{"formula": "(100)-oriented Co2N surface", "sg": "Pnnm", "case": "6.3 Å thick film", "xc": "TASK", "work function [eV]": 4.15}
{"formula": "(100)-oriented ZnMg2O3 surface", "sg": "P4/nmm", "case": "9.0 Å thick film", "xc": "rigid-ion Morse (force field)", "surface energy [J/m²]": 1.98}